Calculated properties

* Nb2V3Rh (space group P63/mmc): HSE06 bulk elastic modulus 230 GPa
* (1 0 0) Ba₃MgGe₂ surface (space group Ibam), 11.5 Å slab: HISS work function φ 2.72 eV
* CoPt₂ (space group P6̄2m), Ni at the Pt position (NiPt) (12-fold site), on 1 of 18 sublattice sites: PBEsol DOS near EF (about ±0.4 eV) 1.168 states/eV per atom, net spin magnetic moment per cell 25.14 μ_B, maximum atom-resolved spin moment 2.039 μ_B
* Cu₃AuAg₂Zn₈ (space group Pm): PBEsol volume 14.5 Å³/atom